Computed values

DFT-PBEsol run on interstitial O in a stack of monoclinic HfO2(010) between Mo(110) electrodes with 5.6 more O per nm², N = 9.4×10¹³ cm⁻², 1.3 Å from the electrode's outermost plane at interface 1 (remark: one site in one model; not checked against measurements) finished: formation energy at the electrode's Fermi level (against O2 molecules) = -3.78 eV
BEEF-vdW on rescaled rev-vdW-DF2 geometries run on substitutional Ge at the Ni site 4.0 Å below the Ni/Si-terminated NiSi(111) surface, shortest axis b, longest axis c (remark: the same calculation in rev-vdW-DF2 missed its lab check on pure metals) finished: substitution energy (Ge taken from solid Ge, Ni returned to ferromagnetic solid Ni) = 2.91 eV
ωB97M-V/C-PCM//B3LYP-D4 with no outer waters run on formation of [In(NO3)3(H2O)3] from [In(NO3)2(H2O)4]⁺ and NO3⁻ in aqueous solution with loss of H2O, ligand, in any protonation state: nitrate (remark: the same calculation in ωB97M-V/SMD missed its lab check) finished: log10 of the binding constant at 25 °C = 6.3
r2SCAN + a Boltzmann size-effect model run on Nb2B3 (No. 63), single-crystalline, (101) top surface, I ∥ [10-1], specularity parameter p = 0 at all surfaces (remark: not checked against measurements; its bulk resistivity comes from a calculation that missed its lab check) finished: square-wire resistivity at 295 K (5 nm wide) = 24.9 μΩ cm, square-wire resistivity at 295 K (10 nm wide) = 17.6 μΩ cm, square-wire resistivity at 295 K (20 nm wide) = 13.8 μΩ cm
DD-r2SCAN run on HfZrO4 (Pc), Ga on Hf's site, net spin 1 μB at charge 0 and 0 μB at charge -1 (remark: the same atoms are lower as another defect; from an extrapolated curve; such values missed their lab check) finished: relaxation energy (charge 0, from the geometry of charge -1) = 1.32 eV, Huang Rhys factor (charge 0, from the geometry of charge -1) = 39
r2SCAN on r2SCAN+rVV10 geometries run on half-monolayer (2×1) phase of O in triply coordinated sites on Mo(110), S atom (in SH; bonded to H, and to 3 Mo of the surface) of reacted H2S (split into SH (on Mo) and H (on Mo)), areal coverage of 0.89 per square nanometer (remark: other products may be lower) finished: Bader charge of S (ground state) = -0.47 e, Bader charge of S (with the core hole, counting its charge) = -0.38 e, adsorbate's gain of Bader electrons with the core hole (which overstates the charge transfer) = 0.69
rev-vdW-DF2 run on the reaction CCHCHCHCCH2CH2CO* + O* → CCHCHCHCCHCH2CO* + OH* on Rh(111) (remark: this method missed its lab check) finished: activation barrier from the separately adsorbed reactants = 1.21 eV
ωB97X-D3(BJ) run on product complex of the gas-phase ligand exchange Cu(iPr-amd) + AlH3 → CuH + AlH2(iPr-amd), singlet; iPr-amd: N,N'-diisopropylacetamidinate finished: entropy at 298 K and 1 bar relative to the separated reactants = -154.7 J/(mol K), Cu-Al distance (additional bond between the two reactants) = 2.51 Å, Cu-Al Mayer bond order (additional bond between the two reactants) = 0.36, Cu-H distance (additional bond between the two reactants) = 1.61 Å, Cu-H Mayer bond order (additional bond between the two reactants) = 0.35, C-Al distance (additional bond between the two reactants) = 2.33 Å